ordered Zr0.5Ti0.5Mn2 (R3m, rhombohedral); r2SCAN; shear modulus μ 82 GPa; elastic modulus 179 GPa
KHgAs (P6_3/mmc, hexagonal); r²SCAN+rVV10; shear modulus μ 20 GPa; elastic modulus 49 GPa
Mn3N (P-4m2, tetragonal); r2SCAN; shear modulus μ 28 GPa; elastic modulus 75 GPa
Cs6GaBi3 (P2_1/m, monoclinic); r²SCAN+rVV10; shear modulus μ 8 GPa; elastic modulus 20 GPa
V3MnFe2 (P4/mmm, tetragonal); r2SCAN; shear modulus μ 96 GPa; elastic modulus 226 GPa
FeRh3Bi12 (R-3, rhombohedral); LDA; shear modulus μ 35 GPa; elastic modulus 92 GPa
HfV4O6 (C2/m, monoclinic); r²SCAN+U; shear modulus μ 91 GPa; elastic modulus 227 GPa
Hg2IF (P-42_1m, tetragonal); r²SCAN+rVV10; shear modulus μ 5 GPa; elastic modulus 13 GPa
CuCr2O6 (P42/mnm); r²SCAN+U+rVV10; shear modulus μ 86 GPa; elastic modulus 229 GPa
Th6Ir2O8H9 (P4/m, tetragonal); r²SCAN+rVV10; shear modulus μ 57 GPa; elastic modulus 152 GPa
Ag4CdFe2SnO8 (C2/m, monoclinic); r2SCAN; shear modulus μ 31 GPa; elastic modulus 86 GPa
BaCl2F7 (P1, triclinic); r2SCAN; shear modulus μ 8 GPa; elastic modulus 23 GPa